Computed values

| compound | symmetry | system | functional | surface energy σ [J/m^2] |
|---|---|---|---|---|
| W₃Mn intermetallic | R3̄m, rhombohedral | (0001) face, d_slab = 5.3 Å | LDA | 3.6 |
| As1 Si1 Ta1 (100) | P4/nmm, tetragonal | d_slab = 7.0 Å | PBEsol | 2.1 |